Formula	Space group	Functional	Formation energy [eV per atom]
ordered Hf0.5Ti1.5N	Amm2, No. 38	GGA-PBEsol	-1.44